Calculated properties

tetragonal Ca₂CuFeO₄ (space group P4/mmm, tetragonal) / rigid-ion Morse (force field) (remark: doubtful: it relaxed to a cell whose proportions differ from the given one's by over 8%) / frequency of the lowest Γ-point optical mode (negative values denote imaginary frequencies): -59.60 cm-1
tetragonal ordered CoGa₀.₅Al₀.₅ (space group P4/mmm, tetragonal), [110] axis strained uniaxially by +1% / DFT (PBEsol) / frequency of the lowest Γ-point optical mode (negative values denote imaginary frequencies): 189.7 cm-1
CuO (space group P63mc) / DFT (PBEsol) / frequency of the lowest Γ-point optical mode (negative values denote imaginary frequencies): 73.03 cm-1
rhombohedral Sc₂InAl₂N₅ (space group R3̄m, rhombohedral), [0001] axis strained uniaxially by +1% / DFT (PBEsol) / frequency of the lowest Γ-point optical mode (negative values denote imaginary frequencies): 107.9 cm-1